MnHgSe2 (space group R-3m, #166)
functional: RPA@PBEsol
remark: doubtful: it includes the strain energy of another functional's geometry
ΔH_f: -0.40 eV atom⁻¹

K2Ti2F4BrCl3 (space group I4mm)
functional: DFT-r2SCAN
magnetic moment: 0.17 μB/atom